rhombohedral InZnAu4Sc2 in #166
functional: r²SCAN
Sc 3d PDOS per atom integrated over occupied states: 2.0
normalized first moment of the occupied Sc 3d projected density of states about E_F: -2.60 eV
Au 5d PDOS per atom integrated over occupied states: 9.6
normalized first moment of the occupied Au 5d projected density of states about E_F: -5.06 eV
Zn 3d PDOS per atom integrated over occupied states: 10
normalized first moment of the occupied Zn 3d projected density of states about E_F: -7.57 eV

hexagonal Fe6Ge2P in #189
functional: r²SCAN
intensity reflection coefficient at 450 nm: 52 %
intensity reflection coefficient at 550 nm: 59 %
intensity reflection coefficient at 633 nm: 60 %
intensity reflection coefficient at 650 nm: 60 %

MnCo2Zn in P4/mmm
functional: r²SCAN
theoretical E_g: 0.00 eV

orthorhombic GaZnCo in #47
functional: r²SCAN
Ga 4p PDOS per atom integrated over occupied states: 2.5
normalized first moment of the occupied Ga 4p projected density of states about E_F: -3.57 eV

tetragonal magnesium germanium diphosphide in #115
functional: r²SCAN
compression modulus: 72 GPa

monoclinic BeCaSi2O6 in #15
functional: r2SCAN + spin-orbit coupling
r²SCAN energy gap with spin-orbit interaction: 5.65 eV

La3Ni2Ga4 in C2/m
functional: r²SCAN
Ga 4s PDOS per atom integrated over occupied states: 1.1
normalized first moment of the occupied Ga 4s projected density of states about E_F: -6.15 eV
Ga 4p PDOS per atom integrated over occupied states: 2.2
normalized first moment of the occupied Ga 4p projected density of states about E_F: -2.05 eV

TlRhMo2O8 in P-3m1
functional: r²SCAN
V/N: 17.2 Å³ per atom

orthorhombic In2La5 in #72
functional: r²SCAN
La 5d PDOS per atom integrated over occupied states: 2.2
normalized first moment of the occupied La 5d projected density of states about E_F: -1.08 eV
La 4f PDOS per atom integrated over occupied states: 0.1
normalized first moment of the occupied La 4f projected density of states about E_F: -0.75 eV
In 5s PDOS per atom integrated over occupied states: 1.2
normalized first moment of the occupied In 5s projected density of states about E_F: -5.31 eV

orthorhombic AlTi2Sc in #63
functional: r²SCAN
Al quadrupolar coupling magnitude: 12.2 MHz
frequency of the uppermost Al NQR line: 3.66 MHz

La2PtP in R-3m
functional: r2SCAN+rVV10
unscreened plasma energy of the conduction electrons: 3.53 eV
minimum unscreened plasma energy over polarizations: 3.21 eV
lowest plasmon energy: 1.39 eV
energy width of the transparent range above the plasmon: 0.00 eV
solar absorptance of an opaque sample: 59 %
luminous transmittance of a 10 nm thick film: 36 %

tetragonal Ga3Pt12V in #123
functional: r²SCAN
C11: 334 GPa
C12: 197 GPa
C13: 196 GPa
C33: 331 GPa
C44: 93.7 GPa
C66: 100 GPa

monoclinic TaZr2HfN4 in #10
functional: r²SCAN
unscreened plasma energy of the conduction electrons: 8.39 eV
minimum unscreened plasma energy over polarizations: 7.74 eV
lowest plasmon energy: 3.67 eV
energy width of the transparent range above the plasmon: 0.00 eV
−Re(ε)/Im(ε) at a wavelength of 633 nm: 5.6
solar absorptance of an opaque sample: 10 %

MgCoSi in Pnma
functional: r²SCAN
Co quadrupolar coupling magnitude: 20.8 MHz
frequency of the uppermost Co NQR line: 4.10 MHz
principal EFG component V_zz at the Si site: 3.24 ×10²¹ V/m²
quadrupole asymmetry parameter for silicon: 0.06

KNa2PO3S in Cm
functional: r²SCAN
principal EFG component V_zz at the K site: 1.15 ×10²¹ V/m²
quadrupole asymmetry parameter for potassium: 0.38
K quadrupolar coupling magnitude: 1.68 MHz
frequency of the uppermost K NQR line: 0.858 MHz
principal EFG component V_zz at the Na site: -0.97 ×10²¹ V/m²
quadrupole asymmetry parameter for sodium: 0.44

monoclinic MnSrGe2 in #11
functional: r²SCAN
V/N: 22.3 Å³ per atom